{"compound": "V₂S₃", "space_group": "P2₁/m, no. 11", "method": "r2SCAN+rVV10", "shear modulus G [GPa]": 52, "Young's modulus [GPa]": 127}
{"compound": "Cs₅Mo₄AsO₁₆", "space_group": "P1, no. 1", "method": "r2SCAN", "D_calc [g/cm3]": 4.02, "formation energy with respect to competing phases [meV atom⁻¹]": 50, "E_coh [eV atom⁻¹]": 4.97}
{"compound": "Li₂Gd₄Bi₈O₁₉", "space_group": "C2, no. 5", "method": "HSE06", "calculated band-gap energy [eV]": 3.09}
{"compound": "Bi₁₂AuTa₃O₂₈", "space_group": "P1, no. 1", "method": "evGW0", "calculated band-gap energy [eV]": 2.20}